Calculated properties

According to SCAN+rVV10, the (110) surface of MgY2Sc (P4mm) (7.4 Å film) (remark: doubtful: it includes the strain energy of another functional's geometry) has an E$_{surf}$ of 1.2 J m⁻².